Calculated properties

Task: estimate the rev-vdW-DF2//r²SCAN+rVV10 result for the etch step (*Ge)2(*GeI)GeI + Br(g) → (*Ge)2GeIBr + *GeI• (Br• breaking the Ge-Ge dimer bond) on (2×1) Ge(100) with I on every dimer atom, one each (1.28 nm² slab cell) (remark: not checked against measurements; the radical is already chemically bound; without the halogen atom's spin-orbit coupling).
Answer: adsorption energy of the reactant in the initial state, negative when bound -0.92 eV

Task: estimate the HSE06-D3(BJ)//r²SCAN+rVV10 result for the reaction Si-H* + Al(iBu)3 → Si-Al(iBu)2* + isobutane (ligand exchange on a hydrogen-ended surface) on (2×1) dimer reconstruction of silicon (100) bearing one chemisorbed hydrogen atom on each dimer atom (A_cell = 1.18 nm²) (remark: not checked against measurements).
Answer: pre-reaction adsorption energy (negative = energetically favorable) -1.01 eV, ΔE from infinitely separated reactants to infinitely separated products -1.20 eV, ΔE (separated reactants → adsorbed products, before desorption) -1.52 eV and desorption energy of the gas-phase product 0.32 eV

Q: What does HSE06-D3(BJ)//r²SCAN+rVV10 with a ωB97M-V cluster correction give for the reaction O-Si(SiCl3)Cl2* + OH → O-Si(SiCl3)Cl(OH)* + Cl (ligand's substitution by a radical; following O-H* + Si2Cl6 → O-Si(SiCl3)Cl2* + HCl; the grafted Si is bonded to one O of the surface; SiCl3 = trichlorosilyl) on α-cristobalite SiO2(101) with 4.9 single silanols per nm² (1.63 nm² cell) (remark: not checked against measurements)?
A: The pre-reaction adsorption energy (negative = energetically favorable) is -0.12 eV, the ΔE from infinitely separated reactants to infinitely separated products is -0.80 eV, the ΔE (separated reactants → adsorbed products, before desorption) is -0.96 eV and the desorption energy of the gas-phase product is 0.16 eV.

Q: What does HSE06-D3(BJ)//r²SCAN+rVV10 with a CCSD(T) cluster correction give for the etch step (*N)Si(OH)3 + H2O(g) → *NH + Si(OH)4(g) (H2O breaking the last Si-N back bond, with a neighbouring group of the surface as the proton's relay; once the site has reacted with 2 H2O) on OH/NH-terminated β-Si3N4(0001) (6.0 OH/nm², 6.0 NH/nm²) (A_cell = 1.50 nm²) (remark: not checked against measurements; the reference surface relaxed to a lower form; the surface is metastable, as it has a lower form)?
A: The energy of adsorption before reaction (negative = favourable) is -0.59 eV, the relative energy of the separated products (separated reactants = 0) is 0.33 eV and the energy of the adsorbed products relative to the separated reactants is -0.70 eV.

Task: estimate the r²SCAN+rVV10 result for the reaction H2(g) + Cl* → H* + HCl(g) (exchange with a surface group; the molecule's H atom bonds to the surface group's Cl atom, and the rest of the molecule stays on the surface) at a surface Ga atom on otherwise clean GaAs(110) (a neighbouring As bears H, 1.35 nm² cell) (remark: not checked against measurements).
Answer: ΔE_ads before reaction (negative if bound) -0.11 eV and reaction energy after desorption of the gaseous product, relative to the separated reactants 1.14 eV

Q: What does HSE06-D3(BJ)//r²SCAN+rVV10 give for the reaction O-H* + AlCl3 → O-AlCl2* + HCl (first ligand exchange) on hydroxylated monoclinic HfO2(001), with 7.6 bridging OH per nm² (1.06 nm² cell) (remark: not checked against measurements)?
A: The ΔE_ads before reaction (negative if bound) is -3.10 eV, the reaction energy after desorption of the gaseous product, relative to the separated reactants is -2.11 eV, the overall reaction energy at the best site found, separated reactants to separated products is -2.61 eV, the reaction energy ΔE, separated reactants → adsorbed products (before desorption) is -2.64 eV and the desorption energy of the gaseous product is 0.52 eV.